Simulation summary

Task: estimate the SevenNet-l3i5 (machine-learned potential) result for a neutral selenium monovacancy (5-fold site) in CsScSe5U (Cmcm) (32-atom cell, chemical potentials of the pure elements).
Answer: formation enthalpy 0.23 eV